DFT-PBEsol predicts that Ti2CSi (space group #166) (-0.8% (0001) biaxial strain) has an out-of-plane strain normal to (0001) of 0.544 %. DFT-PBE predicts that ScAuGa (space group #186) (+0.8% (0001) biaxial strain) has an out-of-plane strain normal to (0001) of -1.025 %. DFT-PBEsol gives ordered ZnSe0.4Te0.6 (space group #160) (-1.2% (0001) biaxial strain) an out-of-plane strain normal to (0001) of 0.781 %. DFT-PBE gives ScIn2GaN4 (space group P3m1) (-1.2% biaxial strain in the (0001) plane) an out-of-plane strain normal to (0001) of 0.890 %. DFT-PBE gives 4H-SiC (space group P63mc) (-0.75% biaxial strain in the (0001) plane) an out-of-plane strain normal to (0001) of 0.143 %. DFT-PBE predicts that ordered Sn0.2Si0.8C (space group #160) (+4.5% (0001) biaxial strain) has an out-of-plane strain normal to (0001) of -0.957 %. DFT-PBEsol predicts that LaLuO3 (space group P3m1) (-1.6% biaxial strain in the (0001) plane) has an out-of-plane strain normal to (0001) of 1.837 %. DFT-PBEsol gives ZrVTa2Ti2C6 (space group #156) (-3% (0001) biaxial strain) an out-of-plane strain normal to (0001) of 1.961 %. DFT-PBE gives Li2IrOsO6 (space group R-3) (-1% biaxial strain in the (0001) plane) an out-of-plane strain normal to (0001) of 1.058 %. DFT-PBEsol gives 2H delafossite CuGaO2 (+2% (0001) biaxial strain) an out-of-plane strain normal to (0001) of -0.868 %. PBE+D3(BJ) gives ordered SnS1.5Te0.5 (space group #156) (+2.4% (0001) biaxial strain) an out-of-plane strain normal to (0001) of -2.032 %. DFT-PBEsol gives YSc2In3N6 (space group #156) (+2% (0001) biaxial strain) an out-of-plane strain normal to (0001) of -1.141 %. DFT-PBEsol predicts that LaIr3 (space group #166) (-1.6% (0001) biaxial strain) has an out-of-plane strain normal to (0001) of 1.198 %. PBE+D3(BJ) predicts that TiSn3S3Se5 (space group #156) (+0.5% (0001) biaxial strain) has an out-of-plane strain normal to (0001) of -0.435 %. DFT-PBEsol gives VAlO3 (space group #148) (-4.5% (0001) biaxial strain) an out-of-plane strain normal to (0001) of 3.551 %. DFT-PBE gives BaCo2AsPO8 (space group #146) (-3% (0001) biaxial strain) an out-of-plane strain normal to (0001) of 4.031 %. DFT-PBE gives CaCdZnS3 (space group P3m1) (-1% biaxial strain in the (0001) plane) an out-of-plane strain normal to (0001) of 0.753 %. DFT-PBEsol predicts that rhombohedral BiFeO3 (+0.75% (0001) biaxial strain) has an out-of-plane strain normal to (0001) of -0.628 %. r2SCAN+D3(BJ) predicts that NbMoSe3Te (space group P3m1) (-1% biaxial strain in the (0001) plane) has an out-of-plane strain normal to (0001) of 0.364 %. DFT-PBE gives Cs4BiTaCl12 (space group #166) (-1% (0001) biaxial strain) an out-of-plane strain normal to (0001) of 0.924 %. PBE+D3(BJ) gives Ga2TeSe (space group P3m1) (+0.8% biaxial strain in the (0001) plane) an out-of-plane strain normal to (0001) of -0.578 %. DFT-PBEsol gives ZrMoCS (space group #187) (+1% (0001) biaxial strain) an out-of-plane strain normal to (0001) of -0.827 %. DFT-PBE gives In5GaAlN7 (space group #160) (-2.4% (0001) biaxial strain) an out-of-plane strain normal to (0001) of 1.370 %. DFT-PBEsol predicts that Ga2AlAsSb2 (space group #156) (+1% (0001) biaxial strain) has an out-of-plane strain normal to (0001) of -0.514 %.